Computed values

compound & symmetry & case & theory & remark & result \\
\hline
the reaction CHCCHC(C)CHC* → CCHC(C)CHC* + CH* on Ru(10-11) & - & - & harmonic transition-state theory on r2SCAN+rVV10//rev-vdW-DF2 & the same calculation in rev-vdW-DF2 missed its lab check on barriers & log10 of the forward rate coefficient in s⁻¹ at 200 °C 6.4; log10 of the forward rate coefficient in s⁻¹ at 300 °C 7.5; log10 of the forward rate coefficient in s⁻¹ at 400 °C 8.3; log₁₀(k_−1/s⁻¹), reverse step, per site with θ = 1 for each reacting adsorbate, T = 300 °C -2.4 \\
α-cristobalite SiO2(101) with 4.9 NH2 per nm² & - & band of the antisymmetric deformation of CH3 bonded to Si (6 modes per cell) at the reacting site after the step N-H* + SiMe3(NMe2) → N-SiMe3* + HNMe2, 1.6 nm² cell & PBEsol & not checked against measurements; one of several forms of this termination; the product may have lower forms; rough, from few k-points & IR intensity per cell summed over both in-plane directions 11 km/mol \\
phosphosilicate glass (PSG) with P:Si = 1:8 (Si$_{32}$P$_{4}$O$_{74}$ model) & - & reaction P-O + H2 → P-H + H-O of one molecule with one P-O bond, at the TS of one bond taken as typical, 1.57 Å long, attacked P 4-fold coordinated by O, leaving O attached to 1 P and 1 Si at 153° from the bond & r2SCAN+rVV10 & the glass is a bond-switching model; the highest of 2 saddles; the H passes by way of another atom; a higher saddle may lie on the way & net charge on the attacked P by Bader partitioning 3.70 e; Bader charge on the leaving O atom -1.60 e; Bader charge of the molecule-derived attacking H -0.43 e; atoms-in-molecules (AIM) net charge of the transferred hydrogen 0.44 e \\
am-InGaZnO$_{4}$ & - & Ga atom (bonded to 4 O; 3.49 Å from the defect) at interstitial H (charge +1; as a hydroxyl; nearest metals Ga at 2.4 Å, Ga at 2.6 Å, In at 2.7 Å, In at 2.8 Å and In at 2.8 Å) & LAK on r2SCAN geometries & such values missed their lab check; a learned potential made the glass & gallium-71 quadrupolar coupling C_Q 18.5 MHz \\
adsorption structure of HF on bare, non-hydroxylated β-Si$_{3}$N$_{4}$(10-10) & - & not dissociated, surface concentration 0.76E14 cm-2 & r2SCAN+rVV10 & not checked against measurements; at best metastable, as a reacted form is lower in r2SCAN+rVV10 & adsorption energy (negative if bound) -0.71 eV \\
monoclinic HfO$_{2}$ & No. 14 & P dopant on an O site (PO), 3-fold Hf-coordinated O site, mean distance 2.08 Å, total magnetic moment 1 μB for q = +2 and 0 μB for q = +1, metastable configuration for q = +1 & DD-r2SCAN & it has rearranged away from the named sites; one charge is never the lowest (negative U); the host also self-traps holes; such barriers missed their lab check, and real ones can be far lower & Marcus barrier for valence-band hole capture by the +1 charge state 1.11 eV \\
EtCpH adsorbed on hydroxylated α-Al2O3(0001), with 15.3 bridging OH per nm² & - & not dissociated, surface concentration 0.73E14 cm-2 & r2SCAN+rVV10 & not checked against measurements & adsorption energy (negative if bound) -0.75 eV \\
gaseous Ti(OtBu)2 & - & name: bis(tert-butoxo)titanium & ωB97M-V//ωB97X-D3(BJ) & - & Ti 4s character of the vertically ionized orbital 50 %; Ti 3d character of the vertically ionized orbital 46 %; root-mean-square orbital radius r$_{rms}$ of the electron removed by vertical ionization 1.6 Å \\
(10-11)-oriented WAl$_{5}$ surface & No. 182 & outer planes as cut: Al/W/Al/W at depths of 0.0/0.3/0.6/0.9 Å & RPBE//rev-vdW-DF2 & not checked against measurements & workfunction 4.17 eV \\
dissociation of adsorbed HCl into adsorbed Cl and H on Mo(110) with 8.0 preadsorbed N atoms per nm² & - & slab cell with a surface area of 1.12 nm² & harmonic transition-state theory on optB88-vdW//rev-vdW-DF2 & the same calculation in rev-vdW-DF2 missed its lab check on clean surfaces' barriers; any barrier to entering the layer is left out & log10 of the reactive sticking coefficient at 300 °C, neglecting site blocking by the layer -4.8 \\
supported cluster of 5 copper atoms on bare β-Mo$_{2}$N(001) & - & lowest-energy structure found, unreacted with the surface & RPBE & the same calculation in r2SCAN+rVV10 missed its lab check; a cluster changed between flat and heaped in this method & cluster binding energy per atom vs. separated adatoms on the surface (positive = bound) 0.14 eV; binding energy of one atom to the rest of the adsorbed cluster, relative to an isolated adatom (positive if bound) 0.43 eV; excess energy per atom relative to the bulk metal 0.27 eV; average binding energy per atom of the supported cluster, free-atom reference (positive = bound) 2.77 eV \\
tetragonal Mo$_{2}$B & - & r2SCAN lattice parameters and atomic positions & r2SCAN+SOC & the lattice has imaginary phonons at 295 K in one or more functionals & average carrier speed at the Fermi level 5.18 ×10⁵ m/s \\
hydroxylated m-ZrO$_{2}$(-111) with 4.5 bridging OH/nm² & - & butanal adsorbed, in-plane cell area 1.33 nm² & rev-vdW-DF2//r2SCAN+rVV10 & not checked against measurements; includes a rearrangement of the surface & molecular E$_{ads}$, negative for exothermic adsorption -1.06 eV \\